Simulation summary

| Compound | Symmetry | Theory | Result | experiment |
|---|---|---|---|---|
| monoclinic Cs1 F3 Fe1 | C2/m, #12 | r2SCAN+U | maximum magnetic moment on an individual atom 3.47 μB; volume magnetization μ_0M 0.28 T; lowest energy among non-FM spin configurations, referenced to FM -14 meV per magnetic atom | Cs1 F3 Fe1 (6H, P63/mmc): saturation moment per atom 0.262 μB |
| tetragonal In1 K2 Li3 S4 | P42/mcm, #132 | GGA-PBE | ΔE_f -1.18 eV per atom | - |
| trigonal cobalt pyroarsenate | P-31m, #162 | r2SCAN+U | ΔE_f -1.40 eV per atom | - |
| monoclinic In1 Se3 Si1 | C2/m, #12 | r2SCAN+rVV10 | ΔE_f -0.62 eV per atom | - |
| P | R-3m | r2SCAN+rVV10 | theoretical density 3.23 g/cc; E_compound − E_competing phases 140 meV/atom; DOS at the Fermi level 0.36 per eV per atom | P (white, cubic, I-43m): density 1.823 g/cm³ |
| vacancy-ordered double perovskite rubidium hexachlorozirconate | - | r²SCAN | calculated lowest direct bandgap 4.01 eV | - |
| cubic F44 La6 Mg1 Zr6 | F-43m, #216 | PBE0 | cell volume per atom 19.9 Å³/atom | - |
| trigonal H1 Sb1 Sr1 Zn1 | P3m1, #156 | r²SCAN | magnetic moment per atom 0.00 μ_B/atom | - |